Computed values

With MACE-MPA-0 (machine-learned potential), we obtain for RuCuAl4 in P4/mmm ((001) in-plane biaxial strain of +1%) a cell volume per atom of 16.9 A^3/atom.
With r2SCAN, we obtain for Ag5CuSn6 in P-3m1 a cell volume per atom of 22.3 A^3/atom.